formula & system & functional & remark & Ni 2p3/2 binding energy (referenced to the Fermi level, calibrated to one measured line) [eV] \\
\hline
clean (111) surface of nickel & surface Ni atom (bonded to 9 Ni, and to Co of the adsorbate; 0.1 Å below the adsorbate-free surface's top heavy atom) beside the adsorbed product of the step CoCp(CO)2 → Co(C5H5)(CO)* + CO*, adsorbed at a surface density of 1.20 × 10¹⁴ per cm² & RPBE ΔSCF on r²SCAN+rVV10 geometries & its lab check passed, but had no case like this; its calibration, in a metal, may not carry over; the product may have lower forms; about the mean of a spin-split line & 852.08 \\
bare (010) surface of NiSi (space group Pnma, b < a and b < c) & surface Ni atom (bonded to 4 Si, and to Cl of the adsorbate; 0.2 Å above the adsorbate-free surface's top heavy atom) beside intact adsorbed GaCl3, adsorbed at a surface density of 0.89 × 10¹⁴ per cm² & PBEsol ΔSCF on r²SCAN+rVV10 geometries & its lab check passed, but had no case like this; the thin slab distorts; the surface is metastable, as it has a lower form; partly dissociated, with a bond stretched by over 18%; its calibration, in a metal, may not carry over; at best metastable, as a reacted form is lower & 852.87 \\